crystal & system & theory & result \\
\hline
activated complex through which W(CH$_{3}$)$_{6}$ and Si$_{2}$H$_{6}$ exchange ligands in the gas phase to form WH(CH$_{3}$)$_{5}$ and CH$_{3}$SiH$_{2}$SiH$_{3}$ & on the S = 0 spin surface & ωB97X-D3(BJ) & bond-breaking W···C distance 2.57 angstrom; Mayer bond order (MBO) of the W–C bond being broken 0.36; bond-breaking Si···H distance 1.79 angstrom; Mayer bond order (MBO) of the Si–H bond being broken 0.24; bond-forming W···H distance 1.71 angstrom; forming-bond W-H Mayer BO 0.64 \\
protonolysis reaction W(CH$_{3}$)$_{5}$Cl(g) + HCl(g) → W(CH$_{3}$)$_{4}$Cl$_{2}$(g) + CH$_{4}$(g) & - & ωB97X-D3(BJ) & W–C interatomic distance for the bond that reacts in the first reactant 2.12 angstrom; Mayer bond order (MBO) of the reactive W–C bond in the first reactant 1.10; Hirshfeld atomic charge on tungsten in reactant 1 0.63 e; length of the hydrogen–chlorine bond that reacts in the second reactant 1.28 angstrom; BO_Mayer(H–Cl) of the reacting bond in reactant 2 0.99 \\